First-principles data

Within r2SCAN+U, LuY8Mn7O24 in P-1, no. 2 is found to have a magnetic moment of 0.70 μB per atom.
Within r2SCAN+rVV10, Nb4HSe8 in P6_3/mmc, no. 194 is found to have a magnetic moment of 0.00 μB per atom.